First-principles data

formula  system  functional  remark  result
anatase TiO2:Sc,W (2 Sc and 1 W at Ti sites, 16-formula-unit cell)  most stable configuration found, cell and ions fully relaxed, P-4m2 symmetry  r2SCAN+rVV10  not checked against measurements; functionals give different space groups  maximum O displacement from the ideal position 0.11 Å
Si solute at the Σ17 (530)[001] symmetrical tilt GB in bcc Mo  solute coverage of one atom per 0.87 nm²  DFT (r2SCAN)  only its sign was checked against measurements  Rice-Wang change in cleavage work per impurity atom (negative when embrittling), impurity left in place on cleavage -0.90 eV; ΔW_sep (solute at its as-cleaved surface site) -0.17 J/m²
4H-silicon carbide  Zr incorporated on the C sublattice, 4H phase, Zr displaced from the quasi-cubic C site on relaxation, +2 charge state, 1×10²⁰ defects per cm³, without phonon-electron scattering, isotropic average  PBEsol (partly with r2SCAN force constants) + T-matrix and Boltzmann transport  the same calculation in r2SCAN missed its lab check on dopants that give free carriers; from a small supercell, whose images affect the defect strongly  phonon thermal conductivity at 300 K with the defect's mass mismatch but unchanged force constants 168 W/m·K
F interstitial in amorphous In-Ga-Zn-O (In:Ga:Zn = 1:1:2)  fluoride site at q = -1, bond lengths F–Ga 1.90 Å and F–In 2.22 Å, EF at the CBM, referenced to ½F2  hybrid DFT (HSE06)  a learned potential made the glass; not checked against measurements; one site in one model; includes a lasting rearrangement of the glass  charged-state formation energy (q = -1) -2.99 eV